Calculated properties

DFT (r2SCAN) predicts that AlB2-type ThNi2 has a heat of formation of -0.37 eV atom⁻¹.
DFT (r2SCAN) predicts that sodium bismuth sulfide in P4/mmm, #123 has a heat of formation of -0.80 eV atom⁻¹.
DFT (PBEsol) gives the lead strontium tin oxide PbSrSn2O6 in I-42m, #121 (remark: doubtful: it includes the strain energy of another functional's geometry) a heat of formation of -1.85 eV atom⁻¹.
DFT (r2SCAN) predicts that the magnesium cadmium mercury sulfide MgCd2Hg3S6 in P3m1, #156 has a heat of formation of -0.63 eV atom⁻¹.
DFT (PBEsol) predicts that cubic barium titanate has a heat of formation of -3.18 eV atom⁻¹. In the lab, BaTiO3 (P4mm) shows a formation enthalpy of -1659.8 kJ/mol (298 K).
RPBE gives Mg2CdZnO4 in P3m1 (remark: doubtful: it includes the strain energy of another functional's geometry) a heat of formation of -1.74 eV atom⁻¹.
DFT (PBE) gives HfSnO4 in Cmmm a heat of formation of -2.59 eV atom⁻¹.
vdW-DF gives RbAu4Ga6 intermetallic in P-6m2, #187 (remark: doubtful: it includes the strain energy of another functional's geometry) a heat of formation of -0.19 eV atom⁻¹.
PW91 gives Ge3SiO8 in Cc (remark: doubtful: it includes the strain energy of another functional's geometry) a heat of formation of -1.86 eV atom⁻¹.
DFT (PBEsol) gives the gallium aluminum indium phosphide GaAlInP3 in P3m1, #156 a heat of formation of -0.37 eV atom⁻¹.
DFT (r2SCAN) gives AlInGa2O6 in P-3m1 a heat of formation of -2.21 eV atom⁻¹.
DFT (PBE) predicts that Sr2ZrHfO6 in P4/mmm has a heat of formation of -3.32 eV atom⁻¹.
r2SCAN+D3(BJ) predicts that ordered Sn0.25Si0.75O2 in C2/m, #12 (C2/m configuration) (remark: doubtful: it includes the strain energy of another functional's geometry) has a heat of formation of -2.63 eV atom⁻¹.
DFT (PBEsol) gives the yttrium scandium fluoride YSc2F9 in Cmmm, #65 a heat of formation of -4.00 eV atom⁻¹.
SevenNet-l3i5 (machine-learned potential) predicts that ZrTi3Si2Ge2 in Pm, #6 has a heat of formation of -0.72 eV atom⁻¹.
revPBE gives GaTaSe4 in P2/m (remark: doubtful: it includes the strain energy of another functional's geometry) a heat of formation of -0.48 eV atom⁻¹.
DFT (PBE) predicts that defect chalcopyrite cadmium indium selenide in I-4, #82 has a heat of formation of -0.59 eV atom⁻¹.
SevenNet-0 (machine-learned potential) predicts that akimotoite (magnesium metasilicate) in R-3, #148 has a heat of formation of -2.73 eV atom⁻¹. Experimentally, it has a formation enthalpy of -1490 kJ/mol (ilmenite, 298 K).
DFT (PBE) predicts that FePtNi2 in P-3m1 has a heat of formation of -0.02 eV atom⁻¹.
MACE-MPA-0 (machine-learned potential) gives the magnesium lead zinc telluride Mg2PbZnTe4 in R3m, #160 a heat of formation of -0.60 eV atom⁻¹.
DFT-LDA predicts that NbMoCo6 intermetallic in P-6m2, #187 (remark: doubtful) has a heat of formation of -0.24 eV atom⁻¹.
PET-MAD-S 1.6 (machine-learned potential) gives SnGeC14 in Imm2 a heat of formation of 1.02 eV atom⁻¹.
DFT (PBEsol) gives the lithium titanium oxide Li8TiO6 in P63cm, #185 a heat of formation of -2.23 eV atom⁻¹.
DFT (PBE) predicts that the zinc scandium aluminum oxide Zn2ScAl3O8 in R-3m, #166 (remark: doubtful: it includes the strain energy of another functional's geometry) has a heat of formation of -2.79 eV atom⁻¹.